First-principles data

With DFT-HSE06, we obtain for a (101) film of Au2In (about 9 Å thick, with Sn for the outermost In) a theoretical band gap of 0.00 eV.
With DFT-HSE06, we obtain for a (100) film of Cu8Al (about 8 Å thick ({110} on the underlying cubic axes), with Ni for the outermost Cu) a theoretical band gap of 0.00 eV.